Computed values

| Formula | Space group | Functional | Remark | Result |
|---|---|---|---|---|
| C₁₇H₁₂FN₃OS₂ | P1̄, triclinic | r2SCAN+rVV10 shifted to the HSE06 gap | - | real part of the refractive index at 589 nm with the electric field 43° off the b axis 1.73; refractive index at 589 nm for light polarized at 33° to a 2.03; n(589 nm) at 45° from c 2.07 |
| Np₂LiK₃Se₆ | C2/m, monoclinic | r2SCAN+rVV10 shifted to the HSE06 gap | - | calculated onset–gap separation (E_onset − E_gap) 0.05 eV; direct-transition absorption onset at α = 10 × 10⁴ cm⁻¹ 2.97 eV; linear absorption coefficient (direct transitions, 589 nm) 0.00 per μm; ideal PCE at 0.5 μm absorber thickness (direct transitions only) 15.2 % |
| Er2Mo3O10(SeO3)2·H2O | P21/m | DFT-r2SCAN | - | elastic stiffness C44 30.9 GPa; elastic stiffness C55 39.9 GPa; elastic stiffness C66 29.1 GPa; elastic stiffness C15 3.9 GPa; elastic stiffness C25 2.5 GPa; elastic stiffness C35 -2.7 GPa |
| ThRb₂I₄Cl₂ | C2/m, monoclinic | r2SCAN+rVV10 | - | conduction-band effective mass 2.00 m_e |
| BaSbAs | Amm2, orthorhombic | r2SCAN+rVV10 | - | principal component of the electric field gradient at the barium site -2.63 ×10²¹ V/m²; η of the EFG at Ba 0.53; magnitude of e²qQ/h at the Ba site 15.0 MHz; position of the highest-frequency peak in the barium NQR spectrum 7.84 MHz; principal component of the electric field gradient at the arsenic site 26.4 ×10²¹ V/m²; η of the EFG at As 0.46 |
| Na₂CuCO₇S | P2₁/m, monoclinic | r2SCAN+U | - | calculated E_gap 2.09 eV |
| Zn₈Au₃Ca₃ | Immm, orthorhombic | DFT-r2SCAN | - | worst-axis ρ0λ 18.0 ×10⁻¹⁶ Ω m² |
| CuPt₅Si | P4/mmm, tetragonal | DFT-r2SCAN | - | perceptual lightness L* 83; a* -1; CIE b* 5; CIELAB chroma C* 5 |
| AlCuSc₄ | Cm, monoclinic | DFT-r2SCAN | - | principal component of the electric field gradient at the copper site 5.07 ×10²¹ V/m²; η of the EFG at Cu 0.27; magnitude of e²qQ/h at the Cu site 27.0 MHz; position of the highest-frequency peak in the copper NQR spectrum 13.6 MHz; principal component of the electric field gradient at the aluminum site 2.68 ×10²¹ V/m²; η of the EFG at Al 0.71 |
| SnLaTe | P4/nmm, tetragonal | r2SCAN+rVV10 | - | partial DOS of La 5d states at EF per eV and La atom 0.60; partial DOS of La 4f states at EF per eV and La atom 0.085; partial DOS of Sn 5s states at EF per eV and Sn atom 0.034; partial DOS of Sn 5p states at EF per eV and Sn atom 0.76; partial DOS of Te 5s states at EF per eV and Te atom 0.003; partial DOS of Te 5p states at EF per eV and Te atom 0.25 |
| Sr2Mg3Pd2 | C2/m | DFT-r2SCAN | metallic, and in good metals electrons carry most of the heat | carrier thermal conductivity at 300 K according to the Wiedemann–Franz law 43 W/(m K); bulk/shear modulus ratio 2.09; vl 3.97 km s⁻¹; vt 2.15 km s⁻¹; average sound velocity 2.39 km s⁻¹; Debye temperature TD 243 K; minimum phonon thermal conductivity 0.53 W/(m K) |
| Cu₃PO₄ | P4̄3m, cubic | DFT-r2SCAN | - | σ_abs/V for a small spherical nanoparticle in water at λ = 400–700 nm 5.6 μm²/μm³; σ_abs/V for a small spherical nanoparticle in water at λ = 700–1350 nm 2.7 μm²/μm³ |